{"compound": "hexagonal MoP", "space_group": "P6̄m2", "system": "freestanding 1.21-nm-diameter nanowire oriented along the [21̄1̄0] direction, Mo₁₃P₁₃ per period, 26 atoms in total", "method": "r2SCAN", "share of the bulk's bonds lost in the ideal cut (bonds of up to 2.94 Å) [%]": 19, "share of undercoordinated atoms in the ideal cut [%]": 54}
{"compound": "cubic CoSi", "space_group": "P2₁3", "system": "freestanding 0.59-nm-diameter nanowire oriented along the [111] direction, Co₁₀Si₁₀ per period, 20 atoms in total", "method": "r2SCAN", "share of the bulk's bonds lost in the ideal cut (bonds of up to 2.75 Å) [%]": 39, "share of undercoordinated atoms in the ideal cut [%]": 90}